formula	symmetry	functional	energy relative to the I-43d structure [meV/atom]
β-silicon nitride	P6_3/m, no. 176	GGA-PBEsol	-83.98